First-principles data

compound	space group	system	method	remark	result
Pt3Bi2S2	I2_13	Br substitutional on S, substituted fraction x = 1/8	TPSS	doubtful: it includes the strain energy of another functional's geometry	substitution energy 1.02 eV
GeSn3PO7	Pmm2	middle impurity pair	LDA	doubtful: it includes the strain energy of another functional's geometry	interaction energy of the pair (negative for attraction) -1.406 eV
MgV2O6	C2/m	-	HSE06	-	theoretical widest gap near the Fermi level 4.120 eV; theoretical gap between filled and empty levels 4.120 eV
MgZnO2	I41/amd	-	LDA	doubtful: it includes the strain energy of another functional's geometry	energy of formation -2.43 eV/atom
SnZn3O4	Cm	-	r2SCAN	-	mean electron mass 0.39 m_e
TiHfCN	I-4m2	neutral N vacancy (next to 4 Hf and 2 Ti), supercell size: 32 atoms, reference: pure elements	r2SCAN	doubtful	defect formation energy 3.97 eV
Fe3NiSi2	Amm2	-	PBE	-	theoretical band gap 0.00 eV
As3P (10-11)	R-3m	slab thickness = 5.4 Å	PBEsol	-	electron affinity 3.92 eV